Computed values

monoclinic VLiO3 [#15]; DFT-r2SCAN; enthalpy of formation -2.47 eV per atom